DFT results

| formula | space group | case | method | remark | result |
|---|---|---|---|---|---|
| the reaction 2 TaCl5(g) + 13/2 [AlH(CH3)2]2(g) → Ta2Al(s) + 5 Al(CH3)3(g) + 4 Al(CH3)2Cl(g) + 3 Al(CH3)Cl2(g) + 13/2 H2(g) | - | - | optB88-vdW//rev-vdW-DF2 | this method missed its lab check, putting depositions too far uphill | ZPE-uncorrected reaction energy (electronic energies only) 0.67 eV; reaction free energy at 200 °C with each gas at 1 bar -6.92 eV; reaction free energy at 300 °C with each gas at 1 bar -8.38 eV; reaction free energy at 400 °C with each gas at 1 bar -9.85 eV |
| otherwise clean silicon(001)-2×1 with one arsenic atom in the nearest like top site not bonded to the site | - | reaction Cl* + H* → HCl(g) (recombinative desorption) at the two atoms of one dimer (Si-Cl and Si-H), 2.36 nm² surface cell | r²SCAN+rVV10 | the saddle may be that of another motion | d(Cl–H) at the TS (bond formed) 1.29 Å; TS bond length of the Si–H bond that is cleaved 3.70 Å; TS bond length of the Si–Cl bond that is cleaved 2.91 Å; minimum possible magnitude of the imaginary frequency at the saddle point 125 cm^-1 |
| a-SiO2 terminated by OH at an areal density of 4.1 nm⁻² | - | band of the bend of OH bonded to Si (the 2nd highest in wavenumber of 3 such; one mode per cell) at the reacting site before the step O-H* + SiH3(NiPr2) → O-SiH3* + HNiPr2, cell area 1.5 nm² | rev-vdW-DF2 | such values missed their lab check in r2SCAN+rVV10; one small patch, and a learned potential made the glass | band position (harmonic approximation) 913 cm^-1 |
| hexagonal La2O3 | P-3m1 | interstitial Ta | HSE06 hybrid DFT | - | nearest-neighbour distance dNN of Ta (neighbour: O), charge +5 1.98 Å; nearest-neighbour distance dNN of Ta (neighbour: O), charge +3 2.18 Å; nearest-neighbour distance dNN of Ta (neighbour: O), charge +2 2.21 Å; nearest-neighbour distance dNN of Ta (neighbour: O), charge +1 2.24 Å |
| the reaction Ta(C2H4)I4* → TaI4* + C2H4* on Al-terminated Al3Ta(110) | - | - | harmonic transition-state theory on r²SCAN+rVV10//rev-vdW-DF2 | the same calculation in rev-vdW-DF2 missed its lab check on barriers | log10 of the forward rate constant in s⁻¹ at 200 °C 8.5; log10 of the forward rate constant in s⁻¹ at 300 °C 9.3; log10 of the forward rate constant in s⁻¹ at 400 °C 9.8; log10 of the reverse rate constant in s⁻¹ at 300 °C, per site at unit coverages 2.8 |
| TiO2(101) (anatase, clean surface) | - | ordered monolayer of the sulfonic acid C18H38O3S (R-SO3H → RSO3* + H*, R = octadecyl, H* on a surface anion), 5.17 molecules per square nanometre, with 2 in the computational cell | r²SCAN+rVV10 on rev-vdW-DF2 geometries | this kind of calculation missed its lab check; such changes were mostly too negative | work function shift relative to the uncoated surface, from the vacuum potential step in the absence of band bending -0.79 eV |
| the gas-phase dissociative ionization e⁻ + SiMe2(NCO) → SiMe(NCO)⁺ + CH3 + 2 e⁻ | - | - | B2GP-PLYP-D3(BJ)//ωB97X-D3(BJ) | not checked against measurements | thermochemical threshold at 0 K 10.62 eV |
| amorphous Si:H at 10 at.% H concentration (cell composition H12Si108) | - | reaction Si-Si + HF → Si-F + H-Si of one molecule with one Si-Si bond, one site selected for a low TS, d(Si–Si) = 2.49 Å, neighbors: 4 Si (attacked atom), 4 Si (leaving atom), angles to the bond at the leaving atom = 82°, 111°, 132° | r²SCAN on r²SCAN+rVV10 geometries | barely checked against measurements; a learned potential made the glass; other bonds change too; probably about 0.2 eV too low, to judge by coupled cluster on molecules; the highest of 2 saddles | E_act with respect to the molecule's most favorable state next to the bond 0.79 eV |
| SiH2OCH(CH3)2 adsorbed on Si-terminated C54-TiSi2(111) | - | - | rev-vdW-DF2 | this method missed its lab check | formation energy relative to CH4(g), H2O(g), SiH4(g) and H2(g) 0.47 eV |
| the reaction chain-C6* → CCCCC* + C* on Ir(111) | - | chain-C6: a chain of bare carbon atoms | r²SCAN+rVV10//rev-vdW-DF2 | not checked against measurements | ΔE of reaction with adsorbates at infinite separation -0.15 eV |
| the reaction Ti(CH3CH(CH3)O)* → Ti* + CH3CH(CH3)O* on Al-terminated Al3Ti(110) | - | - | harmonic transition-state theory on optB88-vdW//rev-vdW-DF2 | the same calculation in rev-vdW-DF2 missed its lab check on barriers; the program warned about an electronic state | log10 of the forward rate constant in s⁻¹ at 200 °C 2.6; log10 of the forward rate constant in s⁻¹ at 300 °C 4.3; log10 of the forward rate constant in s⁻¹ at 400 °C 5.5; log10 of the reverse rate constant in s⁻¹ at 300 °C, per site at unit coverages 10.0 |
| O-vacancy defect near the interface of an amorphous HfO2 film on amorphous In3GaZn2O8 | - | layer: amorphous In3GaZn2O8, distance from interface 1: 5.0 Å, bonded atoms: 3 Ga + 1 Zn | TASK | one site in one model; one charge is only metastable; the glass itself may hold the carrier; the defect moves or rebonds away from this site; a lower structure may be missing; the same calculation in HSE06 missed its lab check | defect level (+2/0) above EV of a-In3GaZn2O8 2.36 eV |
| amorphous mixed oxide of indium, gallium and zinc in the atomic proportions 3:1:1 | - | O atom (neighbours In at 2.03 Å (which has 5 O), In at 2.04 Å (4 O), In at 2.15 Å (6 O); 2.81 Å from the defect) at an O vacancy holding one H (charge -1; as H on metal; the missing O was bonded to 3 In and 1 Ga; nearest metals Ga at 1.7 Å, In at 2.4 Å, In at 2.6 Å, In at 2.9 Å and In at 3.4 Å) | r2SCAN meta-GGA | such values missed their lab check; a learned potential made the glass; it may ionize in a larger cell; metals trap two of the electrons, and in HSE06 such forms are almost never as stable as charge +1; includes a lasting rearrangement of the glass; the sign means little, as η is near 1 | C_Q(¹⁷O) 3.09 MHz; quadrupole asymmetry parameter η 0.97 |
| Mo-site In in free-standing 2H-MoTe2 single layer | - | - | HSE06 hybrid DFT | such sites, shapes and spins missed their lab check | d_min(In–Te) in charge state +1 2.85 Å; Bader (QTAIM) charge of the In atom, q = +1 0.81 e; d_min(In–Te) in charge state 0 2.90 Å; Bader (QTAIM) charge of the In atom, q = 0 0.90 e; d_min(In–Te) in charge state -1 2.89 Å; Bader (QTAIM) charge of the In atom, q = -1 0.91 e |
| ligand substitution reaction [Ga(H2O)6]³⁺ + C2H4N4 → [Ga(C2H4N4)(H2O)5]³⁺ + H2O in water | - | ligand, in any protonation state: 3-amino-1,2,4-triazole | ωB97M-V/C-PCM//B3LYP-D4 with no outer waters | the same calculation in ωB97M-V/SMD missed its lab check | log10 K_assoc at T = 25 °C 6.1 |
| gas-phase dissociative ionization e⁻ + Ni(MeCp)(allyl) → Ni(MeCp)⁺ + allyl + 2 e⁻ | - | - | B2GP-PLYP-D3(BJ)//ωB97X-D3(BJ) | not checked against measurements; the double hybrid and the other functionals disagree; a ground state's spin is unsure | thermochemical threshold at 0 K 10.66 eV |
| 4H-carborundum | - | B_Si center, 4H polytype, charge 0, spin 1/2, on the hexagonal site of Si, about Cs symmetry, nucleus: Si with 4 C at 1.86 to 1.89 Å, 1.86 Å from the atom with the most spin, mean of 2 alike | DD-PBE0 on HSE06 geometries | - | Voronoi atomic spin population ρ 0.007 electrons |
| pristine W(110) | - | Si atom (in H7NSi3; bonded to 3 H and N, and to 2 W of the surface) of reacted trisilylamine (split into H8NSi3 (on W) and H (on W)), surface concentration Γ = 0.88 nm⁻² | r²SCAN ΔSCF on r²SCAN+rVV10 geometries | not checked against measurements; other products may be lower | Si 2p3/2 binding energy plus the adsorbate-free surface's work function, minus the 2p3/2 binding energy of Si bonded to 3 H and N in gaseous SiH3(NSi2H6) -1.74 eV; initial-state part of the Si 2p3/2 shift (relative to Si bonded to 3 H and N in gaseous SiH3(NSi2H6), after adding the adsorbate-free surface's work function) 1.28 eV; final-state (screening) part of the Si 2p3/2 shift (relative to Si bonded to 3 H and N in gaseous SiH3(NSi2H6), after adding the adsorbate-free surface's work function) -3.02 eV |
| amorphous Al2O3 with 7.2 OH per nm², carrying the product of O-H* + Mo(NtBu)2(NMe2)2 → O-Mo(NtBu)2(NMe2)* + HNMe2 | - | reaction Mo(NtBu)2(NMe2)* + H2 → MoH(NtBu)2* + HNMe2, 2.22 nm² cell | ωB97M-V//r²SCAN+rVV10 | not checked against measurements; one patch of a glass that a learned potential made; the precursor's own reaction is doubtful; the slab has a lower form | surface reaction barrier starting from the adsorbed state 1.52 eV; apparent activation energy relative to the separated reactants 1.43 eV; ΔE, separated reactants → adsorbed products -0.01 eV; reaction energy between isolated reactants and isolated products 1.29 eV; by-product desorption energy 1.30 eV |
| gas-phase dissociative ionization e⁻ + AlMe(NCO) → Al(NCO)⁺ + CH3 + 2 e⁻ | - | - | B2GP-PLYP-D3(BJ)//ωB97X-D3(BJ) | not checked against measurements | thermochemical threshold at 0 K 10.51 eV |
| gas-phase ion-pair formation e⁻ + SiH2Me → SiHMe⁺ + H⁻ + e⁻ | - | - | r²SCAN-D4//ωB97X-D3(BJ) | not checked against measurements | thermochemical threshold at 0 K 10.53 eV |
| reaction Rh(hfac)* + O* → Rh(CF3C(O)CC(CF3)O)* + OH* on Rh(211) | - | hfac: hexafluoroacetylacetonate | optB88-vdW//rev-vdW-DF2 | the same calculation in rev-vdW-DF2 missed its lab check | activation barrier with respect to the separately adsorbed reactants 2.04 eV |
| hydrogenated amorphous silicon carbonitride (a-SiCN:H, 39 at.% H, Si36N22C28H54 cell) | - | reaction Si-CH3 + HF → Si-F + CH4 of one molecule with one Si-CH3 bond, for one typical 1.87 Å bond joining the target Si (neighbors: 1 H, 3 C) to the leaving C (neighbors: 3 H, 1 Si, angles to this bond 105°, 113° and 114°) | r²SCAN+rVV10 | the glass is a bond-switching model | zero-point contribution to the precursor-state energy (referenced to the gas-phase molecule and pristine glass) 0.07 eV; ΔZPE‡ relative to the separated gas molecule and glass host -0.02 eV; ZPE correction to the reaction energy (relative to the free gas and the empty glass, by-product removed to the gas phase) 0.03 eV |
| pair of neutral K and Br atoms in vacuum | - | energetically most favorable electronic state identified | scalar-relativistic r²SCAN | - | highest occupied molecular orbital energy at a separation of 1.8 Å -3.65 eV; highest occupied molecular orbital energy at a separation of 2 Å -4.52 eV; highest occupied molecular orbital energy at a separation of 2.2 Å -5.04 eV; highest occupied molecular orbital energy at a separation of 2.4 Å -5.25 eV |